Simulation summary

## V_O near the a-La₂O₃/a-SiO₂ interface, layer: amorphous SiO₂, distance from interface 1: 0.3 Å, bonded atoms: 2 La + 1 Si
hybrid DFT (HSE06) results
remark: one site in one model; this method missed its lab check
isotropic HFCC (29Si) of the atom with the largest spin population, charge state +1: -689.7 MHz

## normal Si–Si bond carrying an added N atom close to the Si(001)/Si₄O₅N₂ interface, 0.1 Å from interface 2 on the amorphous Si₄O₅N₂ side
hybrid DFT (HSE06) results
remark: one site in one model; this method missed its lab check
isotropic HFCC (29Si) of the atom with the largest spin population, charge state 0: -345.2 MHz

## interstitial O near the interface of SiO2 on Si0.75Ge0.25(110) strained to Si, 0.3 Å into the Si0.75Ge0.25 from interface 1, bonded to 2 Si at charge 0, bonded to 2 Si at charge -2
hybrid DFT (HSE06) results
remark: one site in one model; its rebonding leaves an atom further out short of a bond; this method missed its lab check
isotropic HFCC (29Si) of the atom with the largest spin population, charge state -1: -121.5 MHz

## an O vacancy with added H near the interface of orthorhombic Hf0.5Zr0.5O2(100) on amorphous SiO2, 5.7 Å into the amorphous SiO2 from interface 1
hybrid DFT (HSE06) results
remark: one site in one model; the passivant doesn't stay bonded at the defect; its depth differs with its charge; this method missed its lab check
isotropic HFCC (29Si) of the atom with the largest spin population, charge state +2: -1105.2 MHz

## a C vacancy near the interface of nitrided SiO2 on the polar faces of 4H-SiC, 3.8 Å into the 4H-SiC from interface 1, the Si face, (0001), of 4H-SiC against nitrided SiO2, at a site bonded to 4 Si
hybrid DFT (HSE06) results
remark: one site in one model; this method missed its lab check
isotropic HFCC (29Si) of the atom with the largest spin population, charge state -1: -367.5 MHz

## O interstitial close to the Si(001)/HfSiO₄ interface, 0.5 Å deep on the Si side of interface 2, lower Si(001)/HfSiO₄, 3 Si bonds at q = +2, 2 Si bonds at q = -2
hybrid DFT (HSE06) results
remark: one site in one model; its depth differs with its charge; this method missed its lab check
isotropic HFCC (29Si) of the atom with the largest spin population, charge state +1: -486.1 MHz

## interstitial Ge atom close to the interface of HfO₂/SiO₂ with Si₀.₇₅Ge₀.₂₅(001) pseudomorphically strained to Si, 7.0 Å into the Si0.75Ge0.25 from interface 4, the lower (001) face of Si0.75Ge0.25 against SiO2, bonded to 2 Ge + 4 Si at charge +2, bonded to 3 Si at charge -2
hybrid DFT (HSE06) results
remark: one site in one model; this method missed its lab check
isotropic HFCC (29Si) of the atom with the largest spin population, charge state +1: -74.2 MHz

## interstitial O near the interfaces of the Hf₀.₅Zr₀.₅O₂/SiO₂ stack on Si(001), depth 0.6 Å in Si at interface 1 (top (001) Si face against SiO₂), bonded to 2 Si in charge state 0 and to 2 Si in charge state -2
hybrid DFT (HSE06) results
remark: one site in one model; its rebonding leaves an atom further out short of a bond; its depth differs with its charge; this method missed its lab check
isotropic HFCC (29Si) of the atom with the largest spin population, charge state -1: -259.1 MHz